DFT results

We ran DFT-r2SCAN on HfTi2C3 (space group I4/mmm) and found that its mean density of states in a window of roughly ±0.2 eV centred on E_F is 0.124 states/eV per atom.
When HfZr4Zn (101) (space group P4/mmm) (slab thickness = 12.2 Å) is calculated with DFT-PBEsol, the mean density of states in a window of roughly ±0.2 eV centred on E_F is 1.324 states/eV per atom.